Computed values

Calculations on Ba₆Ag₃N in P2₁/c, No. 14 with r²SCAN yield a V/N of 38.6 A^3/atom.

With r²SCAN+U, we obtain for MgMnO₂ in R3̄m, No. 166 a V/N of 10.1 A^3/atom.

Calculations on MgCu₂Si in Cmcm, No. 63 with r²SCAN yield a V/N of 14.4 A^3/atom.

Calculations on Pb(H₂SO₄)(HSO₄)₂ in P1̄, No. 2 with r²SCAN+rVV10 yield a V/N of 11.8 A^3/atom.

Calculations on Fr3ThF7 in Cm with r²SCAN yield a V/N of 26.4 A^3/atom.

Calculations on Mg₆AuIn₃ in P2₁/m, No. 11 with r²SCAN yield a V/N of 21.5 A^3/atom.

With r²SCAN+rVV10, we obtain for K₃PmSb₂Te₆ in C2/m, No. 12 a V/N of 35.6 A^3/atom.

Calculations on Th₅GeSe₄ in Immm, No. 71 with r²SCAN+rVV10 yield a V/N of 26.4 A^3/atom.

Calculations on NiPd2Pt6 in C2/m with r²SCAN yield a V/N of 14.8 A^3/atom.

Calculations on Y₄AuZn₃ in P4/mmm, No. 123 with r²SCAN yield a V/N of 22.7 A^3/atom.

Calculations on LiTlHgF₆ in P3̄1c, No. 163 with r²SCAN yield a V/N of 13.9 A^3/atom.

With r²SCAN, we obtain for HfTi2NiPd3As4 in Pm a V/N of 16.5 A^3/atom.